{"formula": "InGaZnO4 with an amorphous structure", "case": "O atom (bonded to 1 In and 2 Ga at 1.80 to 2.15 Å), pristine, quenched model 6", "xc": "r2SCAN with semicore states", "remark": "such values missed their lab check; a learned potential made the glass", "C_Q(¹⁷O) [MHz]": 4.33}